Computed values

InAlPAs (space group Pmm2) by DFT (LDA) -> cell volume per atom 24 Å^3/atom
CTe2 (carbon ditelluride) (space group Pbcn), (001) biaxial strain, ε = -1.6% by rVV10 -> cell volume per atom 33 Å^3/atom
CdHgZn2S4 (space group I-42m), +1% uniaxial strain along [001] by DFT-r2SCAN -> cell volume per atom 22 Å^3/atom
CdLi2Se2SiTe2 (space group Fmm2) by MACE-MPA-0 (machine-learned potential) -> cell volume per atom 28 Å^3/atom